According to LAK on r2SCAN geometries, an O atom (bonded to 1 In, 1 Ga and 1 Zn; to 2 Ga and 3 Zn without the defect; 3.44 Å from the defect) at interstitial H (charge -1; as a hydroxyl; nearest metals Ga at 2.4 Å, Zn at 2.5 Å, Zn at 2.5 Å, Zn at 2.9 Å and Ga at 3.1 Å) in low-density a-InGaZnO4 (ρ = 5.53 g/cm³) (remark: such values missed their lab check; a learned potential made the glass; it may ionize in a larger cell; metals trap two of the electrons, and in HSE06 such forms are almost never as stable as charge +1; includes a lasting rearrangement of the glass) has a ¹⁷O NMR quadrupolar coupling parameter C_Q of -2.76 MHz.
At the rev-vdW-DF2//r2SCAN+rVV10 level, SiH4 adsorbed on dried amorphous SiO2 with 1.4 × 10¹⁴ free OH/cm² and strained, exposed surface Si (surface cell area 1.45 nm²) (remark: not checked against measurements; one patch of a glass that a learned potential made; the slab has a lower form) shows a molecular E_ads, negative for exothermic adsorption of -0.30 eV.